First-principles data

compound & space group & case & method & calculated bandgap energy [eV] \\
\hline
In₃Y₄Mg & I4/mmm & - & HSE06 & 0.00 \\
Ir₄Zn₄Cr & Cm & - & PBEsol+DMFT & 0.00 \\
Y₂SrF₈ & C2 & (001)-oriented surface, 5.1 Å film & GGA-PBEsol & 6.75 \\
PbAu₂Y₂ & P4₂/mnm & (100)-oriented surface, 4.0 Å film & HSE06 & 0.00 \\
Sn₆Ru₄Ce & I-42m & (001)-oriented surface, 14.6 Å film & HISS & 0.00 \\
ZnPt₂MgSr & I-4m2 & - & HSE06 & 0.00 \\
ThAsS & P4/nmm & (100)-oriented surface, 7.9 Å film & HSEsol & 0.76 \\
MnCu₄Te₄ & I-42m & (001)-oriented surface, 11.8 Å film & PBEsol+DMFT & 0.00 \\